1. KAuS (Pnma): evGW0@r2SCAN theoretical band gap Eg 3.55 eV
2. trigonal LiPt2B (P-3m1): HSE12s theoretical band gap Eg 0.00 eV
3. C6H4ClNO2 (P1), at 4 GPa: HSE06+D3(BJ) theoretical band gap Eg 3.88 eV
4. cubic SnCu4Mg (F-43m), +1% biaxial strain in the (001) plane: HSE06 theoretical band gap Eg 0.00 eV
5. orthorhombic Sn6SSe3Te2 (Pmm2): GGA-PBEsol theoretical band gap Eg 0.00 eV
6. tetragonal AlBiO2S (P4mm): BLYP theoretical band gap Eg 2.33 eV
7. rhombohedral Ga4In3P6As (R3m): HSE06 theoretical band gap Eg 1.53 eV
8. triclinic BiBa4As3O10 (P1), on the lattice of Ba4BiSb3O10: HSE06 theoretical band gap Eg 3.40 eV